Simulation summary

Formula & Space group & Case & Theory & Remark & Result \\
\hline
Ba2MnMoSe6 & I4/m & - & PET-OMat-S (machine-learned potential) & not the ground state & atomic volume 26.4 Å^3/atom \\
Mg5CdO6 & Cm & at the lattice parameters of Mg5ZnO6 & PBEsol & - & me* 0.34 m_0 \\
Cu2InAlSe4 & P-3m1 & - & r2SCAN+D3(BJ) & - & orientationally averaged effective hole mass (harmonic average) 0.607 m_0 \\
Ti3ReS8 & P-6m2 & - & r2SCAN+rVV10 & doubtful & DOS within ~0.4 eV of EF 0.350 states/eV per atom; near-EF spin polarization 11.55 % \\
Mn4HgPb & P-6m2 & (10-10) in-plane biaxial strain of -1.2% & SevenNet-0 (machine-learned potential) & - & strain-induced change in total energy 1.366 meV/atom; average in-plane normal stress (+ tensile, − compressive) -1.047 GPa \\
Sn3Ge2C & P3m1 & (0001) in-plane biaxial strain of -3.6% & rev-vdW-DF2 & - & atomic volume 22.0 Å^3/atom \\
K5AgTe3 & P-62m & at a pressure of 2 GPa & PBEsol & - & cell parameter a 9.046 angstrom; unit-cell parameter c 4.577 angstrom; ρ_calc 3.513 g/cm3; mean nearest-neighbour (NN) spacing 3.056 angstrom; shortest center-to-vertex distance in the K coordination polyhedron 3.178 angstrom; longest center-to-vertex distance in the K coordination polyhedron 3.493 angstrom \\
Ni3Cu3Sn2 & R-3m & at a pressure of 10 GPa & PBE & - & atomic volume 12.9 Å^3/atom \\
Mn3Co3S8 & R-3m & (0001) in-plane biaxial strain of -1.2% & PBE & - & net spin moment 0.42 Bohr magnetons per atom \\
CdMn3Te4 & P-3m1 & - & PBE & not the ground state & DOS within ~0.2 eV of EF 0.592 states/eV per atom; near-EF spin polarization 10.45 %; maximum local spin moment 3.860 μB \\
MoSeTe & P3m1 & (0001) in-plane biaxial strain of +1.5% & PBE+D3(BJ) & - & out-of-plane strain normal to (0001) -0.635 % \\
ZrSSe & - & 2D form & PW91 & - & calculated bandgap 0.74 eV \\